r2SCAN+rVV10 gives the (103) surface plane of MgBeSe2 in I-42d an E_surf of 0.78 J m⁻².